First-principles data

1. manganese orthosilicate in Fd-3m, #227: PET-OMat-S (machine-learned potential) (remark: not the ground state; without LO-TO splitting) top zone-centre optical mode 782 cm-1